Simulation summary

Formula; Symmetry; Functional; V/N [Å³/atom]
HgMnTe2; P-3m1; PET-OMat-S (machine-learned potential); 30